Formula & System & Method & Remark & (+3/+2) charge transition level above the a-In$_{2}$O$_{3}$ VBM [eV] \\
\hline
V_O + Cl near the interface of a-HfO$_{2}$ on a-In$_{2}$O$_{3}$ & depth in a-In$_{2}$O$_{3}$ = 2.4 Å, relative to interface 1 & HISS & one site in one model; a metastable level in HSE06; the glass itself may hold the carrier; includes a wider rearrangement of the stack; the same calculation in HSE06 missed its lab check & 2.02 \\